{"formula": "LaFeB", "sg": "P4/nmm", "xc": "r2SCAN+rVV10", "largest local spin moment inside an integration sphere [μ_B]": 1.84}
{"formula": "Fe(H2PO4)2·2H2O", "sg": "P2_1/c", "xc": "r2SCAN+U+rVV10", "3d orbital population per Fe atom (occupied states)": 6.2, "DOS-weighted average of E − E_VBM over occupied Fe 3d states [eV]": -3.12, "1s orbital population per H atom (occupied states)": 0.4, "DOS-weighted average of E − E_VBM over occupied H 1s states [eV]": -9.13, "3p orbital population per P atom (occupied states)": 1.1, "DOS-weighted average of E − E_VBM over occupied P 3p states [eV]": -7.38}
{"formula": "K2BaSrI6", "sg": "R3", "xc": "r2SCAN+rVV10", "average partial charge on potassium by Bader partitioning [e]": 0.84, "average partial charge on barium by Bader partitioning [e]": 1.52, "average partial charge on strontium by Bader partitioning [e]": 1.56, "average partial charge on iodine by Bader partitioning [e]": -0.79}
{"formula": "Pa2BeB10", "sg": "Pbam", "xc": "r2SCAN", "avg. Im ε_inter for λ from 800 to 2500 nm": 29}